First-principles data

Calculations on HgSnGaF₆ in P3, No. 143 with rVV10 yield an E_f of -2.16 eV atom⁻¹.